Calculated properties

1. CuF6K (space group R-3m): DFT-r2SCAN energy separation between the two highest valence bands 0.00 eV
2. O8Ti3Zn2 (space group C2/m): DFT-r2SCAN energy separation between the two highest valence bands 0.17 eV
3. C3H5ClN2O (space group P21/c): r²SCAN+rVV10 energy separation between the two highest valence bands 0.00 eV
4. KSbO3 (space group Fd-3m): DFT-r2SCAN energy separation between the two highest valence bands 0.00 eV
5. CdN8Na4U3 (space group R-3m): DFT-r2SCAN energy separation between the two highest valence bands 0.44 eV
6. Br8Ga2InRb (space group P-3): r²SCAN+rVV10 energy separation between the two highest valence bands 0.95 eV
7. CdCl9K3Mg2 (space group P-3m1): r²SCAN+rVV10 energy separation between the two highest valence bands 0.00 eV
8. FrDyCdSe3 (space group Cmcm): r²SCAN+rVV10 energy separation between the two highest valence bands 0.00 eV
9. BaAgP3O9 (space group P212121): DFT-r2SCAN energy separation between the two highest valence bands 0.00 eV
10. MgZnSnO4 (space group Imma): DFT-r2SCAN energy separation between the two highest valence bands 0.01 eV
11. AgGaGeS4 (AGGS) (space group I-4): DFT-r2SCAN energy separation between the two highest valence bands 0.40 eV
12. ZnPtTeO6 (space group P42nm): DFT-r2SCAN energy separation between the two highest valence bands 0.00 eV
13. Cs2KLuSb2 (space group Ibam): r²SCAN+rVV10 energy separation between the two highest valence bands 0.30 eV
14. MgTe2 (magnesium ditelluride) (space group Pnnm): r²SCAN+rVV10 energy separation between the two highest valence bands 0.00 eV
15. At2Ca2Te (space group P-3m1): r²SCAN+rVV10 energy separation between the two highest valence bands 0.00 eV
16. Ba2F6Sr (space group Immm): DFT-r2SCAN energy separation between the two highest valence bands 0.00 eV
17. Cs3F9HgZn2 (space group P-3m1): DFT-r2SCAN energy separation between the two highest valence bands 0.00 eV
18. AgCO2N3 (space group Pbcm): DFT-r2SCAN energy separation between the two highest valence bands 0.00 eV
19. Cs2PbTe4Zn2 (space group C2/m): r²SCAN+rVV10 energy separation between the two highest valence bands 0.47 eV
20. C30H38O6 (space group P-1): r²SCAN+rVV10 energy separation between the two highest valence bands 0.23 eV
21. BaCd3Br8 (space group R-3m): r²SCAN+rVV10 energy separation between the two highest valence bands 0.00 eV
22. BeN3PaSr (space group P21/m): DFT-r2SCAN energy separation between the two highest valence bands 0.00 eV
23. Br4CsMgTl (space group P21/m): r²SCAN+rVV10 energy separation between the two highest valence bands 0.19 eV
24. Fr2ThBr6 (space group Fm-3m): r²SCAN+rVV10 energy separation between the two highest valence bands 0.00 eV
25. MoN3Y (space group P21/m): DFT-r2SCAN energy separation between the two highest valence bands 0.29 eV
26. C2H2KN5O2 (space group P21/c): r²SCAN+rVV10 energy separation between the two highest valence bands 0.00 eV
27. Cd2HgO3 (space group R-3m): DFT-r2SCAN energy separation between the two highest valence bands 0.00 eV
28. C6H6CdCl2N4 (space group P21/c): r²SCAN+rVV10 energy separation between the two highest valence bands 0.00 eV
29. IPZn2 (space group I-42d): r²SCAN+rVV10 energy separation between the two highest valence bands 0.00 eV
30. DyNaO4Si (space group Pnma): DFT-r2SCAN energy separation between the two highest valence bands 0.00 eV
31. CsF4PdRb (space group Pmmm): DFT-r2SCAN energy separation between the two highest valence bands 0.34 eV
32. Cd3Zn2TeSe4 (space group Imm2): r²SCAN+rVV10 energy separation between the two highest valence bands 0.40 eV